Simulation summary

a-HfO2 with an OH site density of 6.7 sites/nm², reaction O-H* + HfCp(OMe)3 → O-Hf(OMe)3* + CpH (HfCp(OMe)3 = (cyclopentadienyl)trimethoxohafnium) at a full inhibitor layer of (dimethylamino)trimethylsilane (bound by SiMe3(NMe2) + H* → SiC3H9* + C2H7N; 2.5 per nm²), supercell area 1.19 nm², p_gas = 10 Pa by transition-state theory on rev-vdW-DF2//r2SCAN+rVV10 (remark: not checked against measurements; one patch of a glass that a learned potential made; with estimated vibrations) -> log10 of the forward rate constant from the adsorbed state (s⁻¹) at 250 °C -14.0
α-cristobalite SiO2(101) (Si-H coverage 4.9 nm⁻²), reaction HfCp(NMe2)3 → Hf(C5H5)(NMe2)2* + NMe2* (opening one of the surface's Si-O bonds; HfCp(NMe2)3 = (cyclopentadienyl)tris(dimethylamido)hafnium), supercell area 1.63 nm², p_gas = 10 Pa by transition-state theory on ωB97M-V//r2SCAN+rVV10 (remark: r2SCAN+rVV10 missed its lab check on sticking probabilities; a lower path may exist; with estimated vibrations) -> log10 of the forward rate constant from the adsorbed state (s⁻¹) at 250 °C -14.7
clean (100) surface of TiN, reaction Mo(CO)6 → Mo(CO)5* + CO* at a full inhibitor layer of butanoic acid (bound by nPrCOOH → C4H7O2* + ½ H2; 5.6 per nm²), less one molecule per cell,, supercell area 1.78 nm², p_gas = 10 Pa by transition-state theory on r2SCAN+rVV10 (remark: not checked against measurements; from a constrained structure, not a true saddle; with estimated vibrations) -> log10 of the forward rate constant from the adsorbed state (s⁻¹) at 250 °C -1.5
cobaltocene-exposed amorphous Al2O3 (7.2 OH·nm⁻²) carrying O-Co(C5H5)* from reaction with O-H*, with CpH released, reaction Co(C5H5)* + H2 → CoH(C5H5)* + H* (with that H on an atom that held the fragment), supercell area 1.11 nm², p_gas = 10 Pa by transition-state theory on rev-vdW-DF2//r2SCAN+rVV10 (remark: not checked against measurements; includes a rearrangement of the surface; one patch of a glass that a learned potential made; the precursor's own reaction is doubtful; the reference surface isn't in its lowest form; the slab has a lower form; with estimated vibrations) -> log10 of the forward rate constant from the adsorbed state (s⁻¹) at 250 °C 9.1
clean (111) facet of Cu, reaction HfCp(OMe)3 → Hf(C5H5)(OMe)2* + OMe* (HfCp(OMe)3 = (cyclopentadienyl)trimethoxohafnium) at a full inhibitor layer of aniline (bound by aniline → C6H6N* + ½ H2; 5.4 per nm²), less one molecule per cell,, supercell area 1.48 nm², p_gas = 10 Pa by transition-state theory on rev-vdW-DF2//r2SCAN+rVV10 (remark: not checked against measurements; a structure isn't fully relaxed; from a constrained structure, not a true saddle; with estimated vibrations) -> log10 of the forward rate constant from the adsorbed state (s⁻¹) at 250 °C -15.5
model native oxide of Mo: a-MoO3, 4.1 OH nm⁻², reaction O-H* + Ru(EtCp)2 → O-Ru(EtCp)* + EtCpH (Ru(EtCp)2 = bis(ethylcyclopentadienyl)ruthenium) at a full inhibitor layer of bis(dimethylamino)dimethylsilane (bound by SiMe2(NMe2)2 + H* → SiC4H12N* + C2H7N; 2.0 per nm²), less one molecule per cell,, supercell area 1.46 nm², p_gas = 10 Pa by transition-state theory on optB88-vdW//r2SCAN+rVV10 (remark: not checked against measurements; from a constrained structure, not a true saddle; one patch of a glass that a learned potential made; the adsorbed precursor is ionized, so this holds only at about one per cell; with estimated vibrations) -> log10 of the forward rate constant from the adsorbed state (s⁻¹) at 250 °C -4.3
clean (110) facet of W, reaction [C5H14NSi]* + AlEt3 → Et* + [C5H14NSi]AlEt2* (AlEt3 = triethylaluminium) at a full inhibitor layer of (dimethylamino)trimethylsilane (bound by SiMe3(NMe2) → SiC5H14N* + ½ H2; 2.0 per nm²), supercell area 1.48 nm², p_gas = 10 Pa by transition-state theory on optB88-vdW//r2SCAN+rVV10 (remark: not checked against measurements; with estimated vibrations) -> log10 of the forward rate constant from the adsorbed state (s⁻¹) at 250 °C -8.0
wurtzite CoO(0001) with 5.7 bridging OH per nm² (a model of cobalt's native oxide), reaction O-[C4H12NSi]* + Hf(NMe2)4 → O-Hf(NMe2)3* + [C4H12NSi]NMe2 (Hf(NMe2)4 = tetrakis(dimethylamido)hafnium) at a full inhibitor layer of bis(dimethylamino)dimethylsilane (bound by SiMe2(NMe2)2 + H* → SiC4H12N* + C2H7N; 2.8 per nm²), 1.40 nm² cell, gas at 10 Pa by transition-state theory on optB88-vdW//r2SCAN+rVV10 (remark: not checked against measurements; from a constrained structure, not a true saddle; other bonds change too; this method nearly closes the oxide's gap; with estimated vibrations) -> log10 of the forward rate constant from the adsorbed state (s⁻¹) at 250 °C -35.1, log10 of the reaction probability per impingement at T = 250 °C -47.1
clean (0001) facet of Ru, reaction HfCp2Me2 → Hf(C5H5)Me2* + C5H5* (HfCp2Me2 = bis(cyclopentadienyl)dimethylhafnium) at a full inhibitor layer of bis(dimethylamino)dimethylsilane (bound by SiMe2(NMe2)2 → SiC6H17N2* + ½ H2; 1.9 per nm²), less one molecule per cell,, supercell area 1.57 nm², p_gas = 10 Pa by transition-state theory on rev-vdW-DF2//r2SCAN+rVV10 (remark: not checked against measurements; an unconfirmed saddle; with estimated vibrations) -> log10 of the forward rate constant from the adsorbed state (s⁻¹) at 250 °C 2.7
Si(100)-(2×1), with one OH and one H on each dimer, and every OH on the same side of the row, reaction O-[C3H9Si]* + MoCl5 → O-MoCl4* + [C3H9Si]Cl at a full inhibitor layer of (dimethylamino)trimethylsilane (bound by SiMe3(NMe2) + H* → SiC3H9* + C2H7N; 3.4 per nm²), 1.18 nm² cell, gas at 10 Pa by transition-state theory on optB88-vdW//r2SCAN+rVV10 (remark: not checked against measurements; an electron may have moved between the precursor and the surface; from a constrained structure, not a true saddle; with estimated vibrations) -> log10 of the forward rate constant from the adsorbed state (s⁻¹) at 400 °C -22.1
amorphous Si3N4 with surface densities of 4.3 NH2 and 4.3 NH per nm², reaction [C6H5O]* + MoCl5 → Cl* + [C6H5O]MoCl4 at a full inhibitor layer of phenol (bound by phenol → C6H5O* + H*; 1.7 per nm²), less one molecule per cell,, supercell area 1.16 nm², p_gas = 10 Pa by transition-state theory on optB88-vdW//r2SCAN+rVV10 (remark: not checked against measurements; from a constrained structure, not a true saddle; its edge-sharing tetrahedra may be unusually reactive; its electronic state is in doubt; one patch of a glass that a learned potential made; the slab has a lower form; with estimated vibrations) -> log10 of the forward rate constant from the adsorbed state (s⁻¹) at 400 °C -4.3
clean (110) facet of Mo, reaction [C6H13S]* + Mo(CO)6 → [C6H13S]Mo(CO)5* + CO at a full inhibitor layer of hexanethiol (bound by HexSH → C6H13S* + ½ H2; 5.9 per nm²), supercell area 1.54 nm², p_gas = 10 Pa by transition-state theory on optB88-vdW//r2SCAN+rVV10 (remark: not checked against measurements; from a constrained structure, not a true saddle; the top may be a constrained point on the way into the layer; with estimated vibrations) -> log10 of the forward rate constant from the adsorbed state (s⁻¹) at 250 °C -48.4
amorphous TiO2 with 4.1 OH per nm², carrying the product of O-H* + RuCpEt(CO)2 → O-Ru(C5H5)(CO)2* + C2H6, reaction Ru(C5H5)(CO)2* + H2 → RuH(CO)2* + CpH, 1.46 nm² cell, gas at 10 Pa by transition-state theory on rev-vdW-DF2//r2SCAN+rVV10 (remark: not checked against measurements; one patch of a glass that a learned potential made; with estimated vibrations) -> log10 of the forward rate constant from the adsorbed state (s⁻¹) at 250 °C -9.0
clean (111) facet of Pt, reaction Hf(NMe2)4 → Hf(NMe2)3* + NMe2* (Hf(NMe2)4 = tetrakis(dimethylamido)hafnium) at a full inhibitor layer of acetic acid (bound by AcOH → C2H3O2* + ½ H2; 7.2 per nm²), supercell area 1.67 nm², p_gas = 10 Pa by transition-state theory on optB88-vdW//r2SCAN+rVV10 (remark: not checked against measurements; a surface atom is drawn up, over an unknown barrier; from a constrained structure, not a true saddle; the inhibitors move aside, over an unknown barrier; with estimated vibrations) -> log10 of the forward rate constant from the adsorbed state (s⁻¹) at 250 °C -13.7
amorphous Ta2O5 with 4.7 OH per nm², reaction O-[C3H9Si]* + MoCl5 → O-MoCl4* + [C3H9Si]Cl at a full inhibitor layer of (dimethylamino)trimethylsilane (bound by SiMe3(NMe2) + H* → SiC3H9* + C2H7N; 3.9 per nm²), 1.27 nm² cell, gas at 10 Pa by transition-state theory on HSE06-D3(BJ)//r2SCAN+rVV10 (remark: not checked against measurements; a higher saddle may lie on the way; an unconfirmed saddle; one patch of a glass that a learned potential made; other bonds change too; the slab has a lower form; with estimated vibrations) -> log10 of the forward rate constant from the adsorbed state (s⁻¹) at 400 °C -8.2